Calculations on Al3B5As8 (#156) with PBE+D3(BJ) yield a mass density of 4.644 g/cm³, a mean NN distance of 2.123 Å, a unit-cell parameter a of 3.400 Å, a unit-cell edge length c of 26.23 Å and a mean first-shell distance at the As site of 2.257 Å.
Calculations on MgCd2ZnO4 (#156) with SevenNet-l3i5 (machine-learned potential) yield a volume of 14.6 A^3/atom.
With PBE+D3(BJ), we obtain for Pt4SSe3Te4 (#156) (-1% [0001] uniaxial strain) a volume of 21.2 A^3/atom.
Calculations on AgTaO3 (#15) with HSE06+D3(BJ)-ATM yield a calculated smallest valence-to-conduction band gap at the same k-point of 3.704 eV.